Computed values

| Compound | System | Method | Remark | Result |
|---|---|---|---|---|
| bare tetragonal SrTiO3(001), TiO2-ended | ordered monolayer of the amine C6H7N (R-NH2 → RNH2*, R = phenyl) | rev-vdW-DF2 | not checked against measurements; a small difference, which magnifies errors | differential reaction energy per molecule from 2.20 to 3.30 molecules/nm² (negative = favorable) -1.3 eV |
| pristine (111) facet of Ni | ordered monolayer of the alkyne C20H38 (R-C≡CH → RCC* + ½ H2, R = octadecyl) | rev-vdW-DF2 | not checked against measurements; a small difference, which magnifies errors | differential reaction energy per molecule from 3.85 to 4.81 molecules/nm² (negative = favorable) -2.9 eV; differential reaction energy per molecule from 4.81 to 5.50 molecules/nm² (negative = favorable) -3.4 eV |
| bare α-Al2O3(0001) | ordered monolayer of the carboxylic acid C8H8O2 (R-COOH → RCOO* + H*, R = benzyl, H* on a surface anion) | BEEF-vdW on rev-vdW-DF2 geometries | not checked against measurements; a small difference, which magnifies errors; at one density or more, includes a rearrangement of the surface | differential reaction energy per molecule from 3.41 to 5.11 molecules/nm² (negative = favorable) -1.8 eV |
| bare (-111) surface of the monoclinic polymorph of ZrO₂ | ordered monolayer of the thiol C6H5F9S (R-SH → RS* + H*, R = 1H,1H,2H,2H-perfluorohexyl, H* on a surface anion) | optB88-vdW on rev-vdW-DF2 geometries | not checked against measurements; a small difference, which magnifies errors; at one density or more, protons moved, so the layer isn't quite the equation's product | differential reaction energy per molecule from 2.25 to 3.38 molecules/nm² (negative = favorable) -1.5 eV |
| pristine (111) facet of Au | ordered monolayer of the sulfonic acid C12H26O3S (R-SO3H → RSO3* + ½ H2, R = dodecyl) | rev-vdW-DF2 | not checked against measurements; without the herringbone reconstruction; a small difference, which magnifies errors | differential reaction energy per molecule from 3.43 to 3.92 molecules/nm² (negative = favorable) -1.0 eV; differential reaction energy per molecule from 3.92 to 4.58 molecules/nm² (negative = favorable) -1.6 eV |
| bare RuO2(110) | ordered monolayer of the carboxylic acid C7H6O2 (R-COOH → RCOO* + H*, R = phenyl, H* on a surface anion) | BEEF-vdW on rev-vdW-DF2 geometries | not checked against measurements; r2SCAN+rVV10's magnetism here may be an artefact; a small difference, which magnifies errors; at one density or more, without spin, though the layer may be magnetic | differential reaction energy per molecule from 2.55 to 3.40 molecules/nm² (negative = favorable) -1.1 eV |
| bare Rh(111) | ordered monolayer of the alcohol C12H26O (R-OH → RO* + ½ H2, R = dodecyl) | r2SCAN+rVV10 on rev-vdW-DF2 geometries | not checked against measurements; a small difference, which magnifies errors | differential reaction energy per molecule from 4.02 to 4.60 molecules/nm² (negative = favorable) -1.3 eV; differential reaction energy per molecule from 4.60 to 5.36 molecules/nm² (negative = favorable) 0.0 eV |
| pristine (111) facet of Ir | ordered monolayer of the carboxylic acid C11H5F17O2 (R-COOH → RCOO* + ½ H2, R = 1H,1H,2H,2H-perfluorodecyl) | optB88-vdW on rev-vdW-DF2 geometries | not checked against measurements; a thicker slab probably binds a little more strongly; a small difference, which magnifies errors | differential reaction energy per molecule from 2.24 to 2.62 molecules/nm² (negative = favorable) -2.7 eV; differential reaction energy per molecule from 2.62 to 3.14 molecules/nm² (negative = favorable) -2.2 eV |